| formula | system | method | remark | result |
|---|---|---|---|---|
| amorphous GaZnO_x (Ga/Zn = 2/1) | Ga atom (bonded to 4 O at 1.80 to 1.88 Å), defect-free, quenched sample 7 | r2SCAN with semicore states | such values missed their lab check; a learned potential made the glass | ⁷¹Ga NMR quadrupolar coupling parameter C_Q -10.5 MHz |
| non-crystalline In–Ga–Zn oxide with [In]:[Ga]:[Zn] = 1:4:1 | Ga atom (bonded to 4 O; to 5 O without the defect; 2.45 Å from the defect) at an O vacancy holding two H (charge 0; as two H on metals; the missing O was bonded to 2 Ga and 1 Zn; nearest metals Ga at 1.8 Å, Ga at 2.4 Å, Zn at 2.6 Å, Ga at 3.0 Å and Ga at 3.6 Å) | HSE06 on r2SCAN geometries | such values missed their lab check; a learned potential made the glass; includes a lasting rearrangement of the glass | ⁷¹Ga NMR quadrupolar coupling parameter C_Q -25.9 MHz |
| non-crystalline In–Ga–Zn oxide with [In]:[Ga]:[Zn] = 2:3:1 | Ga atom (bonded to 4 O; 3.79 Å from the defect) at interstitial H (charge -1; as H on metal; nearest metals Ga at 1.6 Å, In at 2.0 Å, Zn at 3.0 Å, Ga at 3.1 Å and In at 3.5 Å) | LAK on r2SCAN geometries | such values missed their lab check; a learned potential made the glass; usually not the lowest form at this charge; includes a lasting rearrangement of the glass | ⁷¹Ga NMR quadrupolar coupling parameter C_Q -13.9 MHz |
| InGaZnO$_{4}$ (amorphous, low density, 5.24 g/cm³) | Ga atom (bonded to 4 O; 3.33 Å from the defect) at an O vacancy with one H 2.3 Å away (charge +1; as H on metal; the missing O was bonded to 1 In, 1 Ga and 1 Zn; the metals nearest to the vacant site are In at 2.1 Å, Zn at 2.4 Å, Ga at 3.3 Å, In at 3.5 Å and Zn at 3.7 Å) | DFT (r2SCAN) | such values missed their lab check; a learned potential made the glass; includes a lasting rearrangement of the glass | ⁷¹Ga NMR quadrupolar coupling parameter C_Q 14.7 MHz; asymmetry parameter η of the electric field gradient tensor 0.58 |
| amorphous InGaO_x (In/Ga = 1/5) | Ga atom (bonded to 4 O; 3.76 Å from the defect) at an O vacancy holding two H (charge +2; as one H on metal and a hydroxyl; the missing O was bonded to 3 Ga; nearest metals Ga at 1.9 Å, Ga at 1.9 Å, Ga at 3.1 Å, Ga at 3.8 Å and Ga at 3.9 Å) | DFT (r2SCAN) | such values missed their lab check; a learned potential made the glass; the sign means little, as η is near 1 | ⁷¹Ga NMR quadrupolar coupling parameter C_Q -18.4 MHz; asymmetry parameter η of the electric field gradient tensor 0.99 |
| amorphous InGaO_x (In/Ga = 1/2) | Ga atom (bonded to 4 O; 2.51 Å from the defect) at interstitial H (charge -1; as a hydroxyl; nearest metals Ga at 2.5 Å, In at 2.7 Å, Ga at 2.8 Å, Ga at 3.0 Å and In at 3.1 Å) | DFT (r2SCAN) | such values missed their lab check; a learned potential made the glass; metals trap two of the electrons, and in HSE06 such forms are almost never as stable as charge +1; the sign means little, as η is near 1 | ⁷¹Ga NMR quadrupolar coupling parameter C_Q -8.1 MHz; asymmetry parameter η of the electric field gradient tensor 0.96 |
| amorphous Ga$_{2}$O$_{3}$ | Ga atom (bonded to 5 O; 3.91 Å from the defect) (the higher in coupling of 2 such) at an O vacancy holding one H (charge +1; as H on metal; the missing O was bonded to 3 Ga; nearest metals Ga at 1.7 Å, Ga at 1.9 Å, Ga at 2.8 Å, Ga at 2.9 Å and Ga at 3.2 Å) | LAK on r2SCAN geometries | such values missed their lab check; a learned potential made the glass | ⁷¹Ga NMR quadrupolar coupling parameter C_Q -19.4 MHz |
| non-crystalline In–Ga–Zn oxide with [In]:[Ga]:[Zn] = 3:2:1 | Ga atom (bonded to 4 O; 3.76 Å from the defect) at interstitial H (charge -1; as H on metal; nearest metals Zn at 1.7 Å, In at 1.8 Å, In at 2.6 Å, In at 3.3 Å and Ga at 3.7 Å) | HSE06 on r2SCAN geometries | such values missed their lab check; a learned potential made the glass; usually not the lowest form at this charge | ⁷¹Ga NMR quadrupolar coupling parameter C_Q 13.8 MHz |
| non-crystalline In–Ga–Zn oxide with [In]:[Ga]:[Zn] = 1:2:1 | Ga atom (bonded to 4 O; 3.92 Å from the defect) at interstitial H (charge +1; as a hydroxyl; nearest metals Ga at 2.3 Å, Ga at 2.4 Å, In at 2.8 Å, Ga at 2.9 Å and In at 3.0 Å) | DFT (r2SCAN) | such values missed their lab check; a learned potential made the glass; includes a lasting rearrangement of the glass | ⁷¹Ga NMR quadrupolar coupling parameter C_Q -12.7 MHz; asymmetry parameter η of the electric field gradient tensor 0.16 |
| amorphous GaZnO_x (Ga/Zn = 1/1) | Ga atom (bonded to 4 O at 1.82 to 1.88 Å) (the higher in coupling of 2 such), defect-free, quenched sample 7 | r2SCAN with semicore states | such values missed their lab check; a learned potential made the glass | ⁷¹Ga NMR quadrupolar coupling parameter C_Q 27.1 MHz |
| amorphous Ga-Zn oxide (Ga:Zn = 5:1) | Ga atom (bonded to 4 O; 3.84 Å from the defect) at an O vacancy (charge +2; the missing O was bonded to 2 Ga and 1 Zn; nearest metals Ga at 2.0 Å, Ga at 2.1 Å, Zn at 2.5 Å, Ga at 3.6 Å and Zn at 3.7 Å) | DFT (r2SCAN) | such values missed their lab check; a learned potential made the glass | ⁷¹Ga NMR quadrupolar coupling parameter C_Q -20.6 MHz; asymmetry parameter η of the electric field gradient tensor 0.35 |